Simulation summary

DFT-PBEsol predicts that tetragonal BaCu2Si2N (I4/mmm) (remark: without LO-TO splitting) has a highest-frequency Γ mode without LO–TO splitting of 943 cm⁻¹.